Calculated properties

With DFT-r2SCAN, we obtain for ZnY4Se3 (#139) a shear modulus G of 44 GPa and an elastic modulus (E) of 111 GPa.